Computed values

Pt_5/β-Si3N4(0001) (bare surface), most stable configuration found, no reaction with the surface
functional: rev-vdW-DF2
remark: the same calculation in r2SCAN+rVV10 missed its lab check; the surface is metastable, as it has a lower form
energy gain per atom on clustering of isolated adatoms (positive if clustering is favourable): -0.01 eV
adatom detachment energy (one atom, final state an isolated adatom): -0.22 eV
formation energy per metal atom (reference: bulk metal): 0.38 eV
E_frag (3 + 2 atoms, fragments adsorbed): -1.00 eV

a 2-atom Al cluster on monolayer WS2, lowest form found, unreacted with the surface
functional: HSE06+D3(BJ)//r²SCAN+rVV10
remark: the same calculation in r2SCAN+rVV10 missed its lab check; the program warned about an electronic state
energy gain per atom on clustering of isolated adatoms (positive if clustering is favourable): 0.40 eV
adatom detachment energy (one atom, final state an isolated adatom): 0.79 eV
cohesive energy per atom of the adsorbed cluster, including its bonding to the surface, vs. free atoms (positive = bound): 1.59 eV

copper cluster (6 atoms) on SiO2 (α-cristobalite, (101) surface, 4.9 Si-H per nm²), most stable configuration found, no reaction with the surface
functional: rev-vdW-DF2
remark: the same calculation in r2SCAN+rVV10 missed its lab check; rests on an intact structure that is metastable against reacting with the surface
energy gain per atom on clustering of isolated adatoms (positive if clustering is favourable): 1.90 eV
formation energy per metal atom (reference: bulk metal): 1.53 eV
cohesive energy per atom of the adsorbed cluster, including its bonding to the surface, vs. free atoms (positive = bound): 2.07 eV
E_frag (4 + 2 atoms, fragments adsorbed): 2.31 eV
E_frag (3 + 3 atoms, fragments adsorbed): 3.58 eV

Al_3 cluster adsorbed on Ag(111), most stable configuration found, no reaction with the surface
functional: PBEsol
remark: the same calculation in r2SCAN+rVV10 missed its lab check
energy gain per atom on clustering of isolated adatoms (positive if clustering is favourable): 0.40 eV
adatom detachment energy (one atom, final state an isolated adatom): 0.70 eV
formation energy per metal atom (reference: bulk metal): 0.51 eV
cohesive energy per atom of the adsorbed cluster, including its bonding to the surface, vs. free atoms (positive = bound): 3.30 eV